1. InGaZnO₄ in the amorphous phase, In atom (bonded to 5 O; to 4 O without the defect; 3.68 Å from the defect) at interstitial H (charge -1; as H on metal; nearest metals Ga at 1.8 Å, In at 1.9 Å, Ga at 2.7 Å, Zn at 3.0 Å and In at 3.1 Å): LAK on r2SCAN geometries (remark: such values missed their lab check, which had only other elements; a learned potential made the glass; usually not the lowest form at this charge) C_Q(¹¹⁵In) -183 MHz
2. amorphous indium gallium oxide with an atomic In:Ga ratio of 3:1, In atom (with a share of the trapped electrons; neighbours O at 2.15, 2.15, 2.16, 2.30 and 2.44 Å; nearest metal In at 3.12 Å; 4.74 Å from the defect) at interstitial H (charge -1; as a hydroxyl; nearest metals In at 2.6 Å, In at 2.6 Å, In at 3.2 Å, Ga at 3.2 Å and In at 3.3 Å): r2SCAN (remark: such values missed their lab check, which had only other elements; a learned potential made the glass; it may ionize in a larger cell; metals trap two of the electrons, and in HSE06 such forms are almost never as stable as charge +1; the sign means little, as η is near 1) C_Q(¹¹⁵In) -99 MHz, electric field gradient asymmetry parameter 0.91
3. In₂O₃ in the amorphous phase, In atom (bonded to 5 O; 3.65 Å from the defect) at an O vacancy holding one H (charge +1; as H on metal; the missing O was bonded to 3 In; nearest metals In at 2.3 Å, In at 2.7 Å, In at 2.8 Å, In at 2.8 Å and In at 3.6 Å): LAK on r2SCAN geometries (remark: such values missed their lab check, which had only other elements; a learned potential made the glass) C_Q(¹¹⁵In) 183 MHz
4. amorphous In-Ga-Zn-O (In:Ga:Zn = 4:2:3), In atom (bonded to 5 O; to 6 O without the defect; 2.77 Å from the defect) at an O vacancy holding two H (charge +2; as one H on metal and a hydroxyl; the missing O was bonded to 3 In and 1 Zn; nearest metals In at 2.0 Å, Zn at 2.1 Å, In at 2.3 Å, In at 2.7 Å and Ga at 3.1 Å): r2SCAN (remark: such values missed their lab check, which had only other elements; a learned potential made the glass) C_Q(¹¹⁵In) 218 MHz, electric field gradient asymmetry parameter 0.26